First-principles data

Within GGA-PBEsol, a (010)-oriented film of PdNiGeSi (thickness t ≈ 12 Å (ordered-cell indices), Pt substitution at the outermost Ge sites) is found to have a density of electronic states g(E) within roughly 0.2 eV on either side of the Fermi level of 0.533 states/eV per atom.